DFT results

An O atom (bonded to 3 In; 2.92 Å from the defect) at an O vacancy (charge +2; the missing O was bonded to 3 In; nearest metals In at 2.3 Å, In at 2.5 Å, In at 2.7 Å, In at 3.2 Å and Ga at 3.5 Å) in InGaZnO4 quenched into the amorphous state at 270 K ps⁻¹ was studied in r²SCAN (remark: not checked against measurements; a learned potential made the glass; without the cell's charged background, about 0.2 eV higher per unit of positive charge; with the core hole its sign may differ), where its initial-state O 1s binding-energy shift (relative to its element's mean in the defect-free film) equals -0.26 eV and its initial-state O 1s binding-energy shift (relative to the same atom without the defect) equals -0.06 eV.
Within HSE06, a sulfur atom occupying an oxygen lattice site in monoclinic hafnium dioxide (charge +1, spin 1/2, on the O site with 3 Hf at a mean 2.08 Å, about C1 symmetry, nucleus: S with 2 O at 2.35 to 2.58 Å and 4 Hf at 2.43 to 2.89 Å, part of the defect and with the most spin) (remark: this charge is never the stable one; the isotropic part lacks core polarization) is found to have a principal ³³S hyperfine value (smallest in size) of -31.7 MHz, a principal ³³S hyperfine value (middle in size) of -32.3 MHz and a principal ³³S hyperfine value (largest in size) of 146 MHz.
Within HSE06-D3(BJ)//r²SCAN+rVV10, the reaction O-H* + RuCp2 → O-Ru(C5H5)* + CpH (RuCp2 = bis(cyclopentadienyl)ruthenium) on amorphous SiO2 with 4.1 OH/nm² (in-plane cell area 1.45 nm²) (remark: not checked against measurements; includes a surface proton's move; one patch of a glass that a learned potential made; the reference surface relaxed to a lower form; the slab has a lower form) is found to have a reaction energy (from the separated reactants to the adsorbed products) of 0.69 eV, a reaction energy (from the separated reactants to the separated products) of 1.61 eV and a desorption energy of the gaseous product of 0.91 eV.
Within B2GP-PLYP-D3(BJ)//ωB97X-D3(BJ), the gas-phase ion-pair formation e⁻ + Si(nPr)Cl3 → SiCl3⁻ + nPr⁺ (rearranged) + e⁻ (remark: not checked against measurements) is found to have a thermochemical threshold energy at 0 K of 8.18 eV.
interstitial O in amorphous In-Ga-Zn oxide (In:Ga:Zn = 3:2:1) (at a site where it rests at charge 0 as a peroxide ion, with O bonded to In at 2.13 Å, In at 2.27 Å, and O bonded to In at 2.23 Å, In at 2.25 Å, In at 2.34 Å, Fermi level at the conduction band minimum, against ½O2) was studied in HSE06 (remark: a learned potential made the glass; not checked against measurements, and a related check on crystals missed; one site in one model), where its formation energy (charge 0) equals 1.15 eV and its formation energy (charge -2) equals -0.85 eV.
Tricarbonyl(2,3-dimethylbutadiene)ruthenium adsorbed on a full inhibitor layer of trimethoxy(propyl)silane (bound by Si(nPr)(OMe)3 → SiC6H15O3* + ½ H2; 1.9 per nm²) on clean Ru(0001) (in-plane cell area 1.57 nm²) was studied in rev-vdW-DF2//r²SCAN+rVV10 (remark: not checked against measurements), where its molecular adsorption energy (negative if bound) equals -0.42 eV.
Within transition-state theory on r²SCAN+rVV10, the reaction [C6H5N]H* + AlMe3 → [C6H5N]AlMe2* + CH4 (AlMe3 = trimethylaluminium) at a full inhibitor layer of aniline (bound by aniline + OH* → C6H6N* + H2O; 4.5 per nm²), less one molecule per cell, on amorphous Al2O3 with 7.2 OH/nm² (at a gas pressure of 10 Pa, in a 1.11 nm² simulation cell) (remark: not checked against measurements; one patch of a glass that a learned potential made; the slab has a lower form; with estimated vibrations) is found to have a Arrhenius activation energy of the reaction from the adsorbed state (250 °C) of 0.88 eV, a log10 of the prefactor of the reaction from the adsorbed state in s⁻¹ (250 °C) of 9.2, a log10 of the rate constant of the reaction from the adsorbed state in s⁻¹ (250 °C) of 0.7, a log10 of the reverse rate constant in s⁻¹ (250 °C) of 0.1 and a log10 of the reaction probability per collision (250 °C) of -6.5.
Within harmonic transition-state theory on RPBE//rev-vdW-DF2, the reaction Al(N(CH3)2)* → Al* + N(CH3)2* on Mo(111) is found to have a log10 of the forward rate constant in s⁻¹ (200 °C) of 10.1, a log10 of the forward rate constant in s⁻¹ (300 °C) of 10.7, a log10 of the forward rate constant in s⁻¹ (400 °C) of 11.1 and a log10 of the backward rate constant in s⁻¹ (300 °C, per site at unit coverages) of 11.5.
Within LAK on r²SCAN geometries, an O atom (bonded to 3 In and 1 Zn; 2.77 Å from the defect) at an O vacancy holding two H (charge 0; as two H on metals; the missing O was bonded to 2 In and 1 Zn; nearest metals Zn at 1.9 Å, In at 2.0 Å, In at 2.1 Å, In at 3.1 Å and In at 3.4 Å) in amorphous InZnO_x (In/Zn = 1/1) (remark: such values missed their lab check; a learned potential made the glass; includes a lasting rearrangement of the glass) is found to have a quadrupole coupling C_Q of ¹⁷O of -1.99 MHz.
atomic F adsorbed on Mo/Si-terminated tetragonal MoSi2(110) was studied in rev-vdW-DF2 (remark: this method missed its lab check), where its adsorption energy (negative if bound) equals -4.95 eV and its formation energy (against HF(g) and H2(g)) equals -1.06 eV.
A lithium atom occupying a gallium lattice site in β-gallia (space group C2/m) (ground-state structure at each charge state q) was studied in r²SCAN (remark: the supercell may bias an open shell's anisotropy; not checked against measurements), where its lowest principal value of the elastic dipole (positive if it expands the crystal) (charge -1, Fermi level at the valence band top) equals -0.2 eV, its middle principal value of the elastic dipole (positive if it expands the crystal) (charge -1, Fermi level at the valence band top) equals 0.2 eV and its highest principal value of the elastic dipole (positive if it expands the crystal) (charge -1, Fermi level at the valence band top) equals 3.2 eV.
A selenium atom occupying a tellurium lattice site in α-molybdenum(IV) telluride was studied in DD-RSH-CAM, where its only stable charge equals 0.00 e.
electron-impact production of I⁺ from gaseous PI with neutral P and 2 free electrons in the final state was studied in PBE0-D3(BJ)//ωB97X-D3(BJ) (remark: not checked against measurements), where its thermochemical threshold energy at 0 K equals 12.70 eV.
Zn on Si's site in beta-Si3N4 (space group P63/m) (charge 0, spin 1, about Cs symmetry, nucleus: N with 2 Si at 1.73 Å and 1 Zn at 1.99 Å, 3.05 Å from the atom with the most spin) was studied in HSE06, where its net p spin on the atom (in its PAW sphere) equals 0.463 electrons.
Within LDA, Zn-Hf co-doped wurtzite GaN with 25% Zn and 25% Hf on the cation sites (zero stress, one Ga24Zn12Hf12N48 special quasirandom structure (SQS)) (remark: not checked against measurements) is found to have an electromechanical coupling kt² of 20.1 %.
V_N near the Si2N2O/Si(001) interface (3-coordinated site (all Si) in amorphous Si2N2O, 1.7 Å away from interface 2) was studied in r²SCAN (remark: one site in one model; one charge is only metastable; the same calculation in HSE06 missed its lab check), where its transition level above valence band of Si (0/-1) equals 0.87 eV.
A gadolinium atom occupying a hafnium lattice site in HfZrO4 (hafnium zirconate) (space group P-1) (atomically ordered alloy) was studied in DD-RSH-CAM (remark: this charge state isn't settled), where its distance from the Gd atom to its nearest neighbour, O (charge +1) equals 2.20 Å, its displacement of the Gd atom from the lattice site (charge +1) equals 0.18 Å, its distance from the Gd atom to its nearest neighbour, O (charge -1) equals 2.21 Å and its displacement of the Gd atom from the lattice site (charge -1) equals 0.06 Å.
Within ωB97M-V without VV10//ωB97X-D3(BJ), gaseous Al(OEt) (name: ethoxoaluminium) is found to have a dipole moment of 0.93 D.
Within r²SCAN+rVV10, the reaction Si-H* + B2H6 → Si-B2H5* + H2 on (110) face of silicon in which every outermost atom carries one hydrogen atom (in-plane cell area 1.25 nm²) is found to have a length of the new B-Si bond in the product of 2.02 Å.
indium-doped germanium (Fd-3m) with a substitutional dopant concentration of 3.4×10²⁰ cm⁻³ (0.781 at.%) (periodically repeated neutral dopants, lattice constants fixed at the undoped r2SCAN values, no SOC, L-point conduction band edge) was studied in LAK on r²SCAN geometries (remark: not checked against measurements), where its Fermi level below the valence band edge (undoped host with as many holes in rigid bands) equals 0.209 eV and its density of states at the Fermi level (undoped host with as many holes in rigid bands) equals 2.6e+21 per eV per cm³.
Within ωB97M-V//ωB97X-D3(BJ), the gas-phase reaction Si(CH3)3(NHSi(CH3)3) + SiH(NH2)3 → SiH(CH3)3 + Si(CH3)3(NHSi(NH2)3) (second reactant: a molecular model of a hydride on nitride; surface modeled: silicon nitride) (remark: not checked against measurements) is found to have a reaction enthalpy at 298 K of -15.5 kJ/mol, a Gibbs energy of reaction at 100 °C and 1 bar of -11.5 kJ/mol, a Gibbs energy of reaction at 200 °C and 1 bar of -10.4 kJ/mol, a Gibbs energy of reaction at 300 °C and 1 bar of -9.2 kJ/mol and a Gibbs energy of reaction at 400 °C and 1 bar of -8.1 kJ/mol.
A surface Co atom (bonded to 9 Co, and to C of the adsorbate; 0.1 Å above the adsorbate-free surface's top heavy atom; one of 5 alike) beside the adsorbed product of the step Ru(dmbd)(CO)3 → Ru(dmbd)(CO)2* + CO* (dmbd = 2,3-dimethylbutadiene) on bare Co(0001) (coverage 1.19 per nm²) was studied in r²SCAN ΔSCF on r²SCAN+rVV10 geometries (remark: its lab check passed, but had no case like this; the product may have lower forms; about the mean of a spin-split line), where its core-level Co 2p3/2 binding-energy shift (relative to the substrate's own line) equals -0.10 eV, its initial-state part of the Co 2p3/2 shift (relative to the substrate's own line) equals -0.13 eV and its final-state (screening) part of the Co 2p3/2 shift (relative to the substrate's own line) equals 0.03 eV.
Within CCSD(T)//ωB97X-D3(BJ), the gas-phase dissociative ionization e⁻ + ZnMe(NMe2) → ZnMe⁺ + NMe2 + 2 e⁻ (remark: not checked against measurements) is found to have a thermochemical threshold energy at 0 K of 10.43 eV.
Within detailed balance with unit sticking on r²SCAN+rVV10//rev-vdW-DF2, Al(CH3CH(CH3)O)(N(CH3)2)2 adsorbed on Al-terminated Al3Ti(110) (remark: the same calculation in rev-vdW-DF2 missed its lab check on binding energies) is found to have a log10 of the desorption rate constant in s⁻¹ (200 °C) of -12.0, a log10 of the desorption rate constant in s⁻¹ (300 °C) of -6.2 and a log10 of the desorption rate constant in s⁻¹ (400 °C) of -2.1.